PBEsol predicts that neutral La$_{\mathrm{Ca}}$ in CaLa$_{3}$Se$_{4}$ (No. 221) (32-atom simulation cell) has a density of states N(E) averaged over approximately E$_{F}$ ± 0.4 eV of 0.539 states/eV per atom.
r²SCAN gives Ca$_{\mathrm{Mg}}$ in MgCo$_{2}$P$_{2}$ (No. 139) (on 1 of 5 sublattice sites) a density of states N(E) averaged over approximately E$_{F}$ ± 0.4 eV of 0.580 states/eV per atom.